Within DFT-r2SCAN, hexagonal Cu₂MgCe in P6₃/mmc is found to have an E_f of -0.1 eV atom⁻¹.
triclinic Mn₁₂Cu₅Li₇O₃₂ in P1 was studied in r2SCAN+U, where its E_f equals -1.8 eV atom⁻¹.
GaAlTe2 in P-6m2 was studied in DFT-HSE06, where its E_f equals -0.5 eV atom⁻¹.
Within DFT-r2SCAN, hexagonal TaSc₄N₅ in P6₃/mmc is found to have an E_f of -2.1 eV atom⁻¹.
cubic Cu₃AsS₄ in P4̄3m was studied in DFT-r2SCAN, where its E_f equals -0.3 eV atom⁻¹. As measured, Cu3AsS4 (enargite, Pmn21) has a formation enthalpy of -179 kJ/mol (298.15 K).
L12 AgCu₃ was studied in DFT-r2SCAN, where its E_f equals 0.1 eV atom⁻¹.
Within DFT-r2SCAN, V5C2 in C2/m is found to have an E_f of -0.4 eV atom⁻¹.
cubic Bi₃Ca in Pm3̄m was studied in r2SCAN+rVV10, where its E_f equals -0.4 eV atom⁻¹.
Bi6WO12 in R-3 was studied in DFT-r2SCAN, where its E_f equals -1.5 eV atom⁻¹.
rhombohedral Y₄Sb₃ in R3̄m was studied in DFT (LDA), where its E_f equals -1.0 eV atom⁻¹.
Within DFT-r2SCAN, hexagonal Al₄Ni₂Sc₃ in P6̄ is found to have an E_f of -0.6 eV atom⁻¹.
Within DFT-r2SCAN, monoclinic Mn₂TlSe₄ in P2/m is found to have an E_f of -0.7 eV atom⁻¹.
Within DFT-r2SCAN, Sc2FeSi2 in C2/m is found to have an E_f of -0.7 eV atom⁻¹.
Within DFT-HSE06, Ba2YTaO6 in I4/m is found to have an E_f of -3.3 eV atom⁻¹.
Within DFT-r2SCAN, rhombohedral AlFe₂Ho in R3̄m is found to have an E_f of -0.2 eV atom⁻¹.
hexagonal NbTe₂ in P6̄m2 was studied in r2SCAN+rVV10, where its E_f equals -0.5 eV atom⁻¹.
Within vdW-DF3-opt2, rhombohedral Bi₂CaTe₄ in R3̄m is found to have an E_f of -0.6 eV atom⁻¹.
Within DFT-r2SCAN, tetragonal ScAgBa₂O₄ in P4/mmm is found to have an E_f of -2.7 eV atom⁻¹.
monoclinic Ni₅Fe₂Zr₂ in C2/m was studied in DFT-r2SCAN, where its E_f equals -0.3 eV atom⁻¹.
Ga2SnO4 in Ama2 was studied in DFT-HSE06, where its E_f equals -1.7 eV atom⁻¹.
Within DFT-r2SCAN, Mg2GeO4 in Fd-3m is found to have an E_f of -2.6 eV atom⁻¹.
Within DFT-HSE06, rhombohedral SrBaNBr in R3m is found to have an E_f of -1.3 eV atom⁻¹.
BaAg2O2 in I41/amd was studied in HSEsol, where its E_f equals -1.2 eV atom⁻¹.
Within r2SCAN+rVV10, Y3Pt2In3 in P-62m is found to have an E_f of -1.0 eV atom⁻¹.
Within r2SCAN+rVV10, cubic GaIn₃Sb₄ in P4̄3m is found to have an E_f of 0.0 eV atom⁻¹.
β-CrHgO₄ was studied in r2SCAN+rVV10, where its E_f equals -1.4 eV atom⁻¹.
Within r2SCAN+rVV10, Sc3AsTe2 in C2/m is found to have an E_f of -1.5 eV atom⁻¹.
Within DFT-r2SCAN, η-Cu₃Ti₃O is found to have an E_f of -0.9 eV atom⁻¹.
monoclinic Ga₂Cu₂TeSe₃ in C2 was studied in r2SCAN+rVV10, where its E_f equals -0.5 eV atom⁻¹.
tetragonal AlNaSe₂ in I4̄2d was studied in r2SCAN+rVV10, where its E_f equals -1.2 eV atom⁻¹.
Within r2SCAN+rVV10, monoclinic In₂MgF₈ in C2/m is found to have an E_f of -3.1 eV atom⁻¹.
Within DFT-r2SCAN, monoclinic Hf₄BN₃ in C2/m is found to have an E_f of -1.6 eV atom⁻¹.